[MACE-MPA-0 (machine-learned potential)] Zr2Mg3Ge [Pmm2]: volume per atom = 20.7 Å3/atom
[PBEsol] tetragonal MgZnRh2N2 [No. 123]: lowest optical phonon frequency at Γ (imaginary shown as negative) = -25.88 1/cm
[HSE06] SrMg2P2 [P-3m1]: calculated energy band gap = 2.11 eV
[SevenNet-l3i5 (machine-learned potential)] tetragonal K2NaOI [No. 123] (remark: without LO-TO splitting): highest phonon wavenumber at q = 0 (without LO–TO splitting) = 299 1/cm